Computed values

r²SCAN+rVV10 predicts that the coincidence interface of NiAl(110) with Si-terminated 3C-SiC(111) (surface cell ratio 10:14, misorientation 10.9°, ε1 = 1.4% and ε2 = -0.6% in SiC) (remark: the same calculation in r2SCAN missed its lab check; an idealized interface; its electronic or magnetic state is unsure) has an adhesion work of 3.48 J/m^2 and a separation energy of the interface, with interfacial atoms staying on their original sides of 3.48 J/m^2.